Calculated properties

## Zn3MoO6 (R3)
DFT (r2SCAN) results
E_f: -1.67 eV atom⁻¹

## BaLaO2 (P-3m1)
DFT (r2SCAN) results
E_f: -2.96 eV atom⁻¹

## LiLuO2 (Pnma)
DFT (r2SCAN) results
E_f: -3.17 eV atom⁻¹

## Ba2V2Se5 (P-1)
DFT (r2SCAN) results
E_f: -1.55 eV atom⁻¹